DFT results

Compound	System	Functional	Remark	Result
gas-phase reaction AsCl2(SMe) → AsCl2 + SMe	-	a collision-limit estimate on r2SCAN-D4//PBE0-D3(BJ)	not checked against measurements	common logarithm of an upper bound on the high-pressure-limit rate constant in s⁻¹ at 200 °C -7.2; common logarithm of an upper bound on the high-pressure-limit rate constant in s⁻¹ at 300 °C -2.7; common logarithm of an upper bound on the high-pressure-limit rate constant in s⁻¹ at 400 °C 0.5
anatase-phase TiO2/GeO2 superlattice with (100) interfaces	1 and 1 cation planes in turn, stress-free, space group P21/m, the ideal anatase cell's axes	PBEsol	not checked against measurements	a-axis lattice constant 3.692 angstrom; b-axis lattice constant 3.739 angstrom; cell length c 9.543 angstrom; cell volume per formula unit 32.93 Å^3; maximum deviation of the cell angles from 90° 0.9 °